First-principles data

Within PBEsol, the Sn4GeSeTe4(11-20) surface (R3m, No. 160) (8.7 Å film) is found to have a specific surface energy of 0.3 J/m².
Within PET-MAD-S 1.6+D3(BJ) (machine-learned potential), the RbK2Cl3(110) surface (I4/mmm, No. 139) (6.3 Å film) is found to have a specific surface energy of 0.2 J/m².
Within PET-OMAD-S (machine-learned potential), the Ga2InAs3(010) surface (Cmc21, No. 36) (7.1 Å film) is found to have a specific surface energy of 0.5 J/m².
The (11-20) surface of In5PAs4 (R3m) (6.4 Å film) was studied in WC (remark: doubtful: it includes the strain energy of another functional's geometry), where its specific surface energy equals 0.6 J/m².
The (11-20) surface of breithauptite (NiSb) (P63/mmc) (5.9 Å film) was studied in r2SCAN+rVV10 (remark: doubtful: it includes the strain energy of another functional's geometry), where its specific surface energy equals 1.3 J/m².
Within PBE+D3, a (10-11)-oriented surface of SnP3 (tin triphosphide) (R-3m, No. 166) (5.4 Å film) (remark: doubtful: it includes the strain energy of another functional's geometry) is found to have a specific surface energy of 0.6 J/m².
Within PBEsol, the thortveitite-type indium pyrosilicate(110) surface (15.7 Å film) (remark: doubtful: it includes the strain energy of another functional's geometry) is found to have a specific surface energy of 1.1 J/m².
the TiBeB(11-20) surface (P-6m2, No. 187) (9.8 Å film) was studied in PBE, where its specific surface energy equals 3.3 J/m².
Within PBE, the Zn2CdMgO4(010) surface (Amm2, No. 38) (4.0 Å film) is found to have a specific surface energy of 2.4 J/m².
The (110) surface of thortveitite-type In2Ge2O7 (C2/m) (10.5 Å film) was studied in MACE-MPA-0 (machine-learned potential), where its specific surface energy equals 0.7 J/m².
Within EAM (force field), the AlCu2Ti(110) surface (P4mm, No. 99) (4.1 Å film) is found to have a specific surface energy of 1.3 J/m².
The (010) surface of CuAl3 (C2/m) (7.0 Å film) was studied in EAM (force field), where its specific surface energy equals 1.3 J/m².
Within MS2, the ordered Zr0.5Ti0.5O2(100) surface (C2/m, No. 12) (12.1 Å film) (remark: doubtful: it includes the strain energy of another functional's geometry) is found to have a specific surface energy of 0.9 J/m².
Within PBEsol, the (11-20) surface of PdNi2 (P-3m1) (5.2 Å film) is found to have a specific surface energy of 2.2 J/m².
A (100)-oriented surface of HfGeO4 (hafnium germanate) (Cmmm, No. 65) (16.5 Å film) was studied in PW91 (remark: doubtful: it includes the strain energy of another functional's geometry), where its specific surface energy equals 0.9 J/m².
Within r²SCAN, the (11-20) surface of Sc3InN4 (R-3m) (4.8 Å film) (remark: doubtful: it includes the strain energy of another functional's geometry) is found to have a specific surface energy of 2.9 J/m².
the WTiO5(100) surface (Pmn21, No. 31) (3.8 Å film) was studied in LDA (remark: doubtful: it includes the strain energy of another functional's geometry), where its specific surface energy equals 0.7 J/m².
Within PBE, the ordered Cd0.5Mg0.5Te(11-20) surface (P3m1, No. 156) (9.3 Å film) is found to have a specific surface energy of 0.2 J/m².
Within LDA, the Ir2LaSi2(100) surface (P4/nmm, No. 129) (8.4 Å film) (remark: doubtful: it includes the strain energy of another functional's geometry) is found to have a specific surface energy of 1.8 J/m².
Within PBE+D3(BJ), the B1 lithium chloride(110) surface (7.2 Å film) (remark: doubtful: it includes the strain energy of another functional's geometry) is found to have a specific surface energy of 0.5 J/m².
Within SevenNet-0 (machine-learned potential), the (001) surface of MoAl12 (Im-3) (11.3 Å film) is found to have a specific surface energy of 0.8 J/m².
The (11-20) surface of wurtzite InN (P63mc) (3.6 Å film) was studied in PBE, where its specific surface energy equals 1.0 J/m².
Within r²SCAN, the (11-20) surface of GaAl3As4 (P-3m1) (7.5 Å film) (remark: doubtful: it includes the strain energy of another functional's geometry) is found to have a specific surface energy of 0.4 J/m².
the tetragonal tungsten silicide(001) surface (I4/mmm, No. 139) (3.9 Å film) was studied in rev-vdW-DF2 (remark: doubtful: it includes the strain energy of another functional's geometry), where its specific surface energy equals 2.6 J/m².
Within PBE, a (11-20)-oriented surface of MoN (molybdenum mononitride) (P63/mmc, No. 194) (4.2 Å film) (remark: doubtful: it includes the strain energy of another functional's geometry) is found to have a specific surface energy of 2.4 J/m².
The (100) surface of Ga2AlSbAs2 (Imm2) (8.3 Å film) was studied in revTPSS (remark: doubtful: it includes the strain energy of another functional's geometry), where its specific surface energy equals 0.6 J/m².
Within PBE+D3(BJ), the (110) surface of zinc-blende HgSe (F-43m) (6.6 Å film) (remark: doubtful: it includes the strain energy of another functional's geometry) is found to have a specific surface energy of 0.3 J/m².
Within PET-MAD-S 1.6+D3(BJ) (machine-learned potential), the ordered In0.5Sc0.5N(010) surface (Pna21, No. 33) (7.0 Å film) is found to have a specific surface energy of 1.8 J/m².
the Ge7C(11-20) surface (P3m1, No. 156) (3.8 Å film) was studied in PET-OMat-S (machine-learned potential), where its specific surface energy equals 0.5 J/m².
Within PBE, the CuPt-ordered In0.5Ga0.5P(11-20) surface (4.1 Å film) is found to have a specific surface energy of 0.5 J/m².
The (11-20) surface of CaZn2Sb2 (P-3m1) (8.7 Å film) was studied in PET-OMat-S (machine-learned potential), where its specific surface energy equals 0.4 J/m².
the Ga2NP(100) surface (Pmn21, No. 31) (7.0 Å film) was studied in PBE (remark: doubtful: it includes the strain energy of another functional's geometry), where its specific surface energy equals 0.5 J/m².